First-principles data

triclinic C26H32Cd2N6O12 (space group P-1); r2SCAN+rVV10; N 2p orbital occupancy per atom 3.4; band center ε_2p − E_VBM of occupied N states -4.27 eV; H 1s orbital occupancy per atom 0.6; band center ε_1s − E_VBM of occupied H states -5.39 eV; Cd 4d orbital occupancy per atom 10; band center ε_4d − E_VBM of occupied Cd states -5.94 eV
triclinic Pb3P4O13 (space group P-1); r²SCAN; B/G 2.21; longitudinal wave speed cL 4.06 km s⁻¹; vt 2.16 km s⁻¹; average speed of sound 2.41 km s⁻¹; θ_Debye 299 K; minimum lattice thermal conductivity 0.81 W/mK
rhombohedral SrHgAl2Br8 (space group R-3); HSE06; calculated energy band gap 3.7 eV
C16H12Ag2N8 (space group P-1); r2SCAN+rVV10; B/G 2.67; longitudinal wave speed cL 3.41 km s⁻¹; vt 1.70 km s⁻¹; average speed of sound 1.91 km s⁻¹; θ_Debye 255 K; minimum lattice thermal conductivity 0.76 W/mK
orthorhombic silver nitrite (AgNO2) (space group Imm2); r2SCAN+rVV10; oxygen electric field gradient (Vzz) -17.9 ×10²¹ V/m²; EFG asymmetry parameter η at the O site 0.73; unsigned quadrupole coupling constant (QCC) of O 11.1 MHz; highest ν_NQR(O) 3.06 MHz
monoclinic RbLiSO3·2H2O (space group Cm); r²SCAN; electron density-of-states effective mass 2.9 mₑ; 300 K effective density of conduction-band states NC 1.2e+20 cm⁻³; energy separation between the two lowest conduction bands 0.72 eV; hole effective mass mp* 5.1 mₑ; hole density-of-states effective mass 8.8 mₑ; effective density of states for holes at room temperature 6.5e+20 cm⁻³
rhombohedral ScCu4Ga2 (space group R-3m); r²SCAN; minimum copper–gallium bond distance d_min 2.43 Å; closest Cu–Cu contact distance 2.47 Å; minimum scandium–gallium bond distance d_min 2.85 Å
rhombohedral ZrFe3 (space group R-3m); r²SCAN; saturation magnetic polarisation Js 1.22 T; spin polarization at the Fermi level -15 %
triclinic Pr2SiO4(CN2) (space group P-1); r²SCAN; hole effective mass mh* at 3° from [100] 0.64 mₑ; hole mass along an axis tilted 21° from [1−1−1] 4.0 mₑ; hole mass along an axis tilted 17° from [01−1] 9.2 mₑ
Nb2PdTe6 (space group C2/m); r2SCAN+rVV10; Pd 4d orbital occupancy per atom 9.3; DOS-weighted average of E − EF over occupied Pd 4d states -3.19 eV; Nb 4d orbital occupancy per atom 4.3; DOS-weighted average of E − EF over occupied Nb 4d states -2.57 eV; Te 5s orbital occupancy per atom 1.8; DOS-weighted average of E − EF over occupied Te 5s states -11.38 eV
CsNa2Cl3·2H2O (space group C2/c); r²SCAN; rigidity modulus 10.7 GPa; E-modulus 27.4 GPa; Poisson coefficient 0.28; theoretical density 2.55 g/cm^3; B 20.6 GPa; Ranganathan–Ostoja-Starzewski anisotropy index 0.49
orthorhombic UH2Te (space group Pmmn); r²SCAN; conduction-band effective mass 5.80 mₑ